| compound | space group | theory | result |
|---|---|---|---|
| tetragonal Y4CAsS2 | I4/mmm | r²SCAN | d_NN(Y–C) 2.44 angstrom; d_NN(Y–S) 2.73 angstrom; d_NN(Y–As) 2.77 angstrom |
| rhombohedral KBa2IO6 | R-3 | r2SCAN shifted to the HSE06 gap | photon energy at which the direct absorption coefficient reaches 1 μm⁻¹ 5.40 eV; computed energy difference ΔE (absorption onset minus band gap) 0.57 eV; photon energy at which the direct absorption coefficient reaches 10 μm⁻¹ 6.26 eV; direct absorption coefficient at 589 nm 0.00 per μm; photovoltaic efficiency limit of a 0.5 μm film from direct optical transitions 0.0 % |
| triclinic Ca2CrN3 | P-1 | r²SCAN | E(VB) − E(VB−1) 1.08 eV |
| tetragonal YIr2Al9 | I4_1/amd | r²SCAN | average Bader volume per Y atom 17.0 Å^3; average Bader volume per Ir atom 39.7 Å^3; average Bader volume per Al atom 11.1 Å^3 |
| orthorhombic Sr3Pd4Sn4 | Immm | r²SCAN | electronic density of states N(E_F) with SO coupling 0.46 per eV per atom |
| orthorhombic Sr3Pt2Ga3 | Cmcm | r²SCAN | ε_2^inter(0.5 eV) 89; ε_2^inter(0.75 eV) 55; ε_2^inter(1 eV) 28; ε_2^inter(1.25 eV) 19; ε_2^inter(1.5 eV) 13; ε_2^inter(2 eV) 11 |
| orthorhombic Rb2ZnSn | Cmcm | r²SCAN | m_e* 0.83 m₀ |
| orthorhombic La2PdCu5 | Cmcm | r²SCAN | volume-specific absorption cross-section σ_abs/V of a small sphere in H₂O (400–700 nm) 20 μm²/μm³; volume-specific absorption cross-section σ_abs/V of a small sphere in H₂O (700–1350 nm) 5.2 μm²/μm³ |
| In2Sn | R-3m | r²SCAN | Sn 5p PDOS per atom integrated over occupied states 2.5; centre of gravity of the occupied Sn 5p states with respect to the Fermi energy -2.70 eV |
| alpha-CaCl2·4H2O | - | r2SCAN+rVV10 shifted to the HSE06 gap | photon energy at which the direct absorption coefficient reaches 1 μm⁻¹ 6.89 eV; computed energy difference ΔE (absorption onset minus band gap) 0.10 eV; photon energy at which the direct absorption coefficient reaches 10 μm⁻¹ 7.76 eV; direct absorption coefficient at 589 nm 0.00 per μm; photovoltaic efficiency limit of a 0.5 μm film from direct optical transitions 0.0 % |
| monoclinic Sr2In2Ga | C2/m | r²SCAN | CIELAB lightness L* 80; CIELAB a* -1; b* 0.00; chroma (C*_ab) 1 |
| orthorhombic NbCuSi | Pnma | r²SCAN | formation energy -0.50 eV/atom |
| B3 magnesium sulfide | - | r²SCAN | stiffness coefficient c11 75.0 GPa; stiffness coefficient c12 52.1 GPa; stiffness coefficient c44 32.0 GPa |
| Li2YNpF8 | I-4 | r²SCAN | local magnetic moment on Np 3.48 μB |
| monoclinic Na2Ni2TiS4 | C2/m | r²SCAN | avg. Bader charge (Na) 0.87 e; avg. Bader charge (Ni) 0.44 e; avg. Bader charge (Ti) 1.77 e; avg. Bader charge (S) -1.10 e |
| tetragonal Ba2AgGa7 | P-4m2 | r²SCAN | volume per atom 22.6 Å³/atom |
| RbGaBP2O8(OH) | P21/c | HSE | computed bandgap energy 6.90 eV |
| monoclinic Ba2AgPuO6 | C2/m | r²SCAN | m_e* 9.10 m₀ |
| CuAu2Zn | P4/mmm | r²SCAN | reflectance at 450 nm 51 %; reflectance at 550 nm 75 %; reflectance at 633 nm 91 %; reflectance at 650 nm 92 % |
| orthorhombic Fr4HBr3 | Cmmm | r2SCAN+rVV10 | d_NN(Fr–H) 3.41 angstrom; d_NN(Fr–Br) 3.60 angstrom |
| triclinic Cr2Ti6O15 | P-1 | r2SCAN+U | Cr 3d PDOS per atom integrated over occupied states 4.1; chromium 3d band centre (filled states only, valence band top at zero) -2.53 eV; Ti 3d PDOS per atom integrated over occupied states 1.8; titanium 3d band centre (filled states only, valence band top at zero) -4.47 eV; O 2p PDOS per atom integrated over occupied states 4.9; oxygen 2p band centre (filled states only, valence band top at zero) -3.69 eV |
| trigonal PbCd2Cl6 | P-31m | r2SCAN+rVV10 | electron effective mass m_n* (density of states) 2.9 m₀; effective density of states for electrons at T = 300 K 1.2e+20 cm^-3; CB1–CB2 separation 0.00 eV; valence-band hole effective mass 1.2 m₀; density-of-states mass m_d* for holes 2.0 m₀; effective density of states in the valence band at 300 K 7.2e+19 cm^-3 |
| tetragonal Ca2FeIr4Si3 | P-4m2 | r²SCAN | stiffness coefficient c11 258 GPa; stiffness coefficient c12 111 GPa; stiffness coefficient c13 124 GPa; stiffness coefficient c33 242 GPa; stiffness coefficient c44 63.8 GPa; stiffness coefficient c66 89.3 GPa |
| hexagonal BaPdZn | P6_3/mmc | r²SCAN | volume per atom 26.6 Å³/atom |